Within r2SCAN+rVV10, InGaAs2(001) (P-4m2) [zincblende (100)]/indium phosphide (100) (F-43m), coincidence cell 2 is found to have a separation work of 2.09 J/m^2, a minimum distance across the interface d_min of 2.55 angstrom and a dipole-induced potential shift at the interface of -0.0850 eV.
P63mc CuI(11-20) on C2/c LuNbO4(010) was studied in r2SCAN+rVV10 with HSE06 band edges, where its valence band discontinuity ΔE_v (positive if higher in CuI) equals 3.41 eV and its conduction band discontinuity ΔE_c (positive if higher in CuI) equals 0.799 eV.
Within r2SCAN with HSE06 band edges, the gold/silicon(110) contact is found to have a Schottky barrier to the conduction band of 0.722 eV and a Schottky barrier to the valence band of 0.397 eV. Experiment gives Au on Si a Schottky barrier for electrons of 0.81 eV ((001) face, laterally homogeneous, image-force corrected, I/V) and a Schottky barrier for holes of 0.34 eV (typical value, p-type).
2L-Pt2TlSe3 was studied in r2SCAN+rVV10 (remark: this method failed a lab check: normal stiffness), where its perpendicular interlayer spring constant per unit area (k_⊥) equals 68.1 GPa/nm.
Pm-3m KMgF3(100) on Fm-3m ThO2(111), fit 3 was studied in r2SCAN+rVV10 with HSE06 band edges, where its valence band discontinuity ΔE_v (positive if higher in KMgF3) equals -2.53 eV and its conduction band discontinuity ΔE_c (positive if higher in KMgF3) equals 1.24 eV.
I4/mmm In(101) on Fd-3m ZnGa2O4(111) was studied in r2SCAN+rVV10 with HSE06 band edges (remark: this method failed a lab check: a barrier's change between two metals on one substrate), where its Schottky barrier to the conduction band equals 0.653 eV and its Schottky barrier to the valence band equals 3.77 eV.
Within DFT (r2SCAN), the cobalt monosilicide/Cd2SeTe(110) contact is found to have an energy per unit interface area of 1.84 J/m^2.
the hafnium disulfide (0001) (P-3m1)/boron nitride (110) (F-43m) heterojunction was studied in r2SCAN+rVV10 with HSE06 band edges, where its valence band discontinuity ΔE_v (positive if higher in HfS2) equals 1.19 eV and its conduction band discontinuity ΔE_c (positive if higher in HfS2) equals -2.76 eV.
P63/mmc Os(10-10) on F-43m SiC(110) was studied in r2SCAN+rVV10, where its minimum distance across the interface d_min equals 2.02 angstrom and its dipole-induced potential shift at the interface equals -0.0505 eV.
Mg on Ge(111) was studied in r2SCAN with HSE06 band edges, where its Schottky barrier to the conduction band equals 0.526 eV and its Schottky barrier to the valence band equals 0.126 eV.
Within r2SCAN+rVV10 with HSE06 band edges, P63/mmc BaAgSb(0001) on P3121 AlPO4(0001) is found to have a valence band discontinuity ΔE_v (positive if higher in BaAgSb) of 5.49 eV and a conduction band discontinuity ΔE_c (positive if higher in BaAgSb) of -1.99 eV.
Within r2SCAN+rVV10, titanium monosilicide (210) (Pnma)/tin dioxide (100) (P42/mnm) (remark: this method failed a lab check: work of separation) is found to have a separation work of 2.40 J/m^2.
Within r2SCAN+rVV10, FeAl3Si2(001) (Pbcn)/strontium hafnate (010) (Pnma) is found to have a minimum distance across the interface d_min of 1.83 angstrom and a dipole-induced potential shift at the interface of 1.12 eV.
the InxAl1−xAs (x = 0.5)/AlAs1−xSbx (x = 0.5) heterojunction on a (001) InP substrate was studied in HSE06 + SOC, where its conduction band discontinuity ΔE_c (positive if higher in AlAs0.5Sb0.5) equals 0.400 eV, its valence band discontinuity ΔE_v (positive if higher in In0.5Al0.5As) equals -0.263 eV, its theoretical bandgap of In0.5Al0.5As equals 1.43 eV and its theoretical bandgap of AlAs0.5Sb0.5 equals 1.57 eV.
gallium arsenide (110) (F-43m)/SrMg2As2(0001) (P-3m1) was studied in r2SCAN+rVV10, where its separation work equals 0.659 J/m^2, its minimum distance across the interface d_min equals 2.56 angstrom and its dipole-induced potential shift at the interface equals 1.07 eV.
Within r2SCAN+rVV10, MgO2H2(0001) (P-3m1)/Ca2Pt3O8(0001) (R-3m) is found to have a separation work of 1.16 J/m^2, a minimum distance across the interface d_min of 1.80 angstrom and a dipole-induced potential shift at the interface of -0.613 eV.
Within DFT (r2SCAN), PtW on amorphous ZrO2 (remark: a learned potential made the glass; this method failed a lab check: effective work function on HfO₂) is found to have an effective metal work function of 4.41 eV.
Within r2SCAN+rVV10 with HSE06 band edges, the lead telluride (110) (Fm-3m)/indium antimonide (110) (F-43m) heterojunction, coincidence cell 2 is found to have a valence band discontinuity ΔE_v (positive if higher in PbTe) of -0.396 eV and a conduction band discontinuity ΔE_c (positive if higher in PbTe) of -0.100 eV.
Within r2SCAN+rVV10, lead selenide (100) (Fm-3m)/barium titanate (100) (Amm2) is found to have a separation work of 0.600 J/m^2, a minimum distance across the interface d_min of 2.56 angstrom and a dipole-induced potential shift at the interface of -0.118 eV.
a BaMoO3(100) (Pm-3m)/tellurium(10-10) (P3121) stack was studied in r2SCAN+rVV10 with HSE06 band edges (remark: this method failed a lab check: a barrier's change between two metals on one substrate), where its Schottky barrier to the conduction band equals 0.203 eV and its Schottky barrier to the valence band equals 0.209 eV.
Within r2SCAN+rVV10, gold(110) (Fm-3m)/lead tetrafluoride (001) (I4/mmm), coincidence cell 2 is found to have a minimum distance across the interface d_min of 2.45 angstrom and a dipole-induced potential shift at the interface of -3.39 eV.
Within r2SCAN+rVV10 with HSE06 band edges, Pnma LaGaO3(100) on Cmc21 Sr2Nb2O7(010) is found to have a valence band discontinuity ΔE_v (positive if higher in LaGaO3) of 0.770 eV and a conduction band discontinuity ΔE_c (positive if higher in LaGaO3) of 2.22 eV.
Within r2SCAN+rVV10, Re(0001) on LaInO3(001) (orthorhombic perovskite structure) is found to have an interfacial spacing d of 1.19 angstrom.
PrCd(100) (Pm-3m)/Ag2BaGeS4(110) (I-42m) was studied in r2SCAN+rVV10 (remark: this method failed a lab check: work of separation), where its separation work equals 2.62 J/m^2.